Within r2SCAN, Be2OTe (P-4m2) is found to have a mean atomic volume of 13.6 A^3/atom.
rhombohedral germanium(II) telluride was studied in rVV10, where its E_form equals -0.13 eV atom⁻¹. In the lab, it shows a formation enthalpy of -7.8 kcal/mol (298 K).
Within PET-OMat-S (machine-learned potential), Ba4InSb4Tl3 (Cm) is found to have an E_form of -0.67 eV atom⁻¹.
Within PBEsol, Br2F4Rb2S (I4/mmm) is found to have an E_form of -1.77 eV atom⁻¹.
Within PBEsol, F3Li3O3W (R3) is found to have a mean atomic volume of 10.3 A^3/atom.
Within SCAN+rVV10, AlIrRuTa (Pmmm) is found to have an E_form of -0.78 eV atom⁻¹.
Within r2SCAN+SOC, Al3AsGaN3 (Cm) is found to have a mean atomic volume of 13.3 A^3/atom.
Within MS2, AlInPdRu (F-43m) (remark: doubtful: it includes the strain energy of another functional's geometry) is found to have an E_form of -0.47 eV atom⁻¹.